DFT (r2SCAN) run on K2(H3PO4)(SeO4) (Pc, #7), (21-2) slab finished: surface energy per unit area = 0.25 J/m2
DFT (r2SCAN) run on Cr3Si(100) surface (Pm-3n, #223) finished: surface energy per unit area = 2.37 J/m2
DFT (r2SCAN) run on Sc5As4Se (Immm), (010) surface finished: surface energy per unit area = 0.69 J/m2
DFT (r2SCAN) run on ScAsO3 (R3c), (11-20) surface finished: surface energy per unit area = 0.26 J/m2
DFT (r2SCAN) run on Li8Ag5 γ-brass(100) surface finished: surface energy per unit area = 0.66 J/m2
DFT (r2SCAN) run on SmBi3O4Cl4 (P4mm), (001) surface finished: surface energy per unit area = 0.15 J/m2
DFT (r2SCAN) run on Pr2CdSi2 (P4/mbm), (100) surface finished: surface energy per unit area = 1.21 J/m2
DFT (r2SCAN) run on Hf2Rh5Ga(201) surface (Pbam, #55) finished: surface energy per unit area = 2.22 J/m2
r2SCAN+rVV10 run on Ba2MgP2 (Cmc21), (130) surface finished: surface energy per unit area = 0.71 J/m2
DFT (r2SCAN) run on Nb2CP(10-11) surface (P63/mmc, #194) finished: surface energy per unit area = 2.12 J/m2
r2SCAN+rVV10 run on Ca35PtN12Te18 (P1), (-111) surface (remark: may be polar) finished: surface energy per unit area = 0.89 J/m2
r2SCAN+rVV10 run on MgIn2SnAs4(211) surface (I-42m, #121) finished: surface energy per unit area = 0.82 J/m2
r2SCAN+U+rVV10 run on InMoO3(10-2) surface (P21/m, #11) (remark: perhaps lowered by a distortion) finished: surface energy per unit area = 0.86 J/m2
r2SCAN+rVV10 run on Hg2CdSe3(33-1) surface (Cc, #9) finished: surface energy per unit area = 0.36 J/m2
DFT (r2SCAN) run on beta-NaFeO2-type MgSiN2(210) surface finished: surface energy per unit area = 2.25 J/m2
DFT (r2SCAN) run on Sc8Ti9WB36(10-11) surface (R-3m, #166) finished: surface energy per unit area = 3.49 J/m2
DFT (r2SCAN) run on Ca2InPN4(120) surface (Pmn21, #31) (remark: perhaps lowered by a distortion) finished: surface energy per unit area = 0.99 J/m2
DFT (r2SCAN) run on FeGa8(BF3)(BF4)7(010) surface (P1, #1) (remark: perhaps lowered by a distortion) finished: surface energy per unit area = 0.18 J/m2
DFT (PBEsol) run on Tb2MgGe2(100) surface (P4/mbm, #127) finished: surface energy per unit area = 1.35 J/m2
DFT (r2SCAN) run on Ag16Sn7WTe8S16 (Fmm2), (101) surface (remark: may be polar) finished: surface energy per unit area = 0.29 J/m2
DFT (r2SCAN) run on Ta4NiAl(101) surface (P4/nbm, #125), no spin finished: surface energy per unit area = 2.81 J/m2
DFT (r2SCAN) run on Ta4GeB(211) surface (P4/nbm, #125) finished: surface energy per unit area = 2.67 J/m2
DFT (r2SCAN) run on La8Sc7SbO24(201) surface (P-1, #2) (remark: perhaps lowered by a distortion) finished: surface energy per unit area = 1.04 J/m2
DFT (r2SCAN) run on Ta2NbRh3 (Pmma), (101) surface (remark: perhaps lowered by a distortion) finished: surface energy per unit area = 2.55 J/m2
DFT (r2SCAN) run on Sr2Au3Ge5(120) surface (Ibam, #72) finished: surface energy per unit area = 0.62 J/m2
r2SCAN+rVV10 run on Na3Ca3AlSb4 (P63mc), (21-30) surface finished: surface energy per unit area = 0.57 J/m2
DFT (r2SCAN) run on Sr3Cu2Ga3 (C2/m), (20-1) surface finished: surface energy per unit area = 0.71 J/m2
r2SCAN+rVV10 run on Ba2Si(001) surface (Pnma, #62) finished: surface energy per unit area = 0.56 J/m2
DFT (r2SCAN) run on AgAsSe(100) surface (Pnma, #62) finished: surface energy per unit area = 0.24 J/m2
r2SCAN+rVV10 run on α-Hg(01-15) surface finished: surface energy per unit area = 0.53 J/m2
r2SCAN+rVV10 run on BiAu3(NO2)4(NO3)16(001) surface (P-1, #2) finished: surface energy per unit area = 0.23 J/m2
DFT (r2SCAN) run on DyTaN2(012) surface (Pnma, #62) finished: surface energy per unit area = 1.95 J/m2